Calculated properties

SiCl₃At [Pmn2₁, orthorhombic]
functional: HSE06+D3
calculated smallest valence-to-conduction band gap at the same k-point: 4.843 eV
hole eff. mass (directional harmonic avg.): 4.649 m₀

scheelite strontium tungstate, under biaxial strain of -1.2% in the (110) plane
functional: HSE06 hybrid DFT
calculated smallest valence-to-conduction band gap at the same k-point: 6.043 eV
ΔE vs. the undeformed cell: 2.058 meV atom⁻¹
⟨σ∥⟩ (tension positive): -1.535 GPa

ordered Sn₀.₅Ge₀.₅Se [Pm, monoclinic], under uniaxial strain of -0.75% in the [010] direction
functional: HSE06@PBE
calculated smallest valence-to-conduction band gap at the same k-point: 1.339 eV

Ruddlesden–Popper Li₂SrNb₂O₇ [I4/mmm, tetragonal], under biaxial strain of -1% in the (001) plane
functional: GW (G0W0 from PBE)
calculated smallest valence-to-conduction band gap at the same k-point: 3.534 eV

BaCdAsF [P4/nmm, tetragonal], under uniaxial strain of -0.75% in the [001] direction
functional: DFT-LDA
calculated smallest valence-to-conduction band gap at the same k-point: 0.922 eV

Cu₂MgCl₄ [Aem2, orthorhombic], pressure: 2 GPa
functional: HSE06 hybrid DFT
calculated smallest valence-to-conduction band gap at the same k-point: 3.021 eV

In₆AlSb₇ [R3m, rhombohedral], +1.5% strain along [11̄00], no Poisson relaxation
functional: HSE06 hybrid DFT
calculated smallest valence-to-conduction band gap at the same k-point: 0.360 eV

C12H30I4N2 [C2/m], at 1.5 GPa
functional: HISS+SOC
calculated smallest valence-to-conduction band gap at the same k-point: 2.999 eV

LaScRh2Te2 [P-4m2]
functional: SCAN+rVV10
calculated smallest valence-to-conduction band gap at the same k-point: 0.703 eV

Ca₂Zn₄S₅Te [P3, trigonal]
functional: EV93
calculated smallest valence-to-conduction band gap at the same k-point: 2.446 eV

zinc chloride, 2D slab
functional: HSEsol
calculated smallest valence-to-conduction band gap at the same k-point: 6.206 eV

InC₄O₂F₂ [P1̄, triclinic]
functional: rMS-RPBEl
calculated smallest valence-to-conduction band gap at the same k-point: 1.623 eV